DFT results

La2WMoC3 in Cm, No. 8, (010) surface plane, 3.4 Å film | r²SCAN | vacuum work function: 2.04 eV
Tl2Cu2SnSe4 in Fmm2, (110) surface, 8.0 Å film | SevenNet-0 (machine-learned potential) | surface energy: 0.08 J/m^2
Na4SnSe4 in P-421c, No. 114, (001) surface plane, 10.9 Å film | r²SCAN | calculated bandgap energy: 2.15 eV [experiment: bulk Na4SnSe4 (tetragonal): band gap 2.17 eV (single crystal)]
LiLaGe2 in Pnma, No. 62, (001) surface plane, 10.8 Å film | r2SCAN+SOC (remark: doubtful: it includes the strain energy of another functional's geometry) | surface energy: 1.04 J/m^2
Sc5ZrRu6 in Immm, No. 71 | GGA-PBEsol | volume: 16.0 Å³/atom
TaMo in P4/nmm, No. 129, (100) surface plane, 8.0 Å film | HSE12s (remark: doubtful: it includes the strain energy of another functional's geometry) | surface energy: 3.59 J/m^2
AlB2-type CrB2, (11-20) surface plane, 4.4 Å film | LDA | mean density of states in a window of roughly ±0.2 eV centred on EF: 0.604 states/eV per atom | near-EF spin polarization: 10.31 % | largest local spin magnetic moment μ_spin: 0.267 μ_B
SnZrBr6 in C2/m | HSE06+D3 | volume: 34.6 Å³/atom
Cr3CoTe4Br4 in P1, No. 1 | rVV10 | net spin moment: 0.75 μB/atom
BaLaTe2 in P4/mmm, No. 123, substitutional S impurity at the Te site (next to 4 Ba and 2 La), 1 in 16 | MS-PBEl (remark: doubtful: it includes the strain energy of another functional's geometry) | substitutional energy: -0.58 eV
Cr4AlTe8 in F-43m, No. 216, (001) surface plane, 16.6 Å film | HSE | net spin moment: 0.86 μB/atom
Mn2ZnC in P63/mmc, No. 194 | HSE | net spin moment: 1.40 μB/atom
Ti2MnSeS5 in Cm, No. 8 | r2SCAN+rVV10 | ΔHf: -1.31 eV/atom
SiN2 in Pa-3, No. 205, substitutional Mo impurity at the Si site, 1 in 16 | PBEsol+SOC | calculated widest band gap in the vicinity of the Fermi level: 2.792 eV | calculated occupied-unoccupied gap: 0.269 eV
Sn3S2Se4 in C2/m, No. 12, sheet, 1 layer | r2SCAN+D3(BJ) | ΔHf: -0.41 eV/atom
YGaAl2 in P4/mmm, No. 123 | TASK | mean density of states in a window of roughly ±0.4 eV centred on EF: 0.280 states/eV per atom